Computed values

rutile TiO2 (P42/mnm, No. 136), Mg at the Ti position next to Mg at the Ti position (Mg_Ti–Mg_Ti), charge -1, spin 1/2, about C1 symmetry, nucleus: Mg with 6 O at 1.90 to 2.07 Å, part of the defect, 2.07 Å from the atom with the most spin by r2SCAN on HSE06 geometries (remark: this charge is never the stable one; the isotropic part lacks core polarization) => isotropic HFCC of magnesium-25 1.66 MHz, ²⁵Mg axial hyperfine parameter b (A∥ = a + 2b) -0.22 MHz
MgO (Fm-3m, No. 225), O vacancy next to N at the O position (V_O–N_O), charge 0, spin 1/2, about C2v symmetry, nucleus: Mg with 5 O at 2.02 to 2.09 Å, with the most spin, mean of 2 alike by PBEsol on HSE06 geometries (remark: the isotropic part lacks core polarization) => isotropic HFCC of magnesium-25 -15.3 MHz, ²⁵Mg axial hyperfine parameter b (A∥ = a + 2b) -1.46 MHz